Computed values

ScTaPb2Ge2 (scandium tantalum lead germanide) (space group #5) was studied in GGA-PBE, where its density of states within about 0.2 eV of the Fermi energy equals 0.458 states/eV per atom.
TiMo3N2 (titanium molybdenum nitride) (space group #44) was studied in GGA-PBE, where its density of states within about 0.2 eV of the Fermi energy equals 0.399 states/eV per atom.
Within GGA-PBEsol, intermetallic Pt2Sn3 (space group #194) is found to have a density of states within about 0.2 eV of the Fermi energy of 0.334 states/eV per atom, a polycrystalline shear modulus in the Voigt-Reuss-Hill approximation of 32.83 GPa, a Young's modulus E in the Hill approximation of 90.22 GPa, a second-order elastic constant C11 of 164.8 GPa, a second-order elastic constant C12 of 108.6 GPa and a second-order elastic constant C13 of 80.60 GPa.
As5B3Sb2 (space group #42) (at p = 0.5 GPa) was studied in LDA, where its density of states within about 0.2 eV of the Fermi energy equals 0.414 states/eV per atom.